Al2 Ti1 (space group #65), Ag replacing Ti, 5.56% Ag by DFT-LDA → density of states within about 0.4 eV of the Fermi energy 0.487 states/eV per atom
SrPO3F (strontium monofluorophosphate) (space group #14), (001) surface, 10.3 Å film by HSEsol → EA 1.39 eV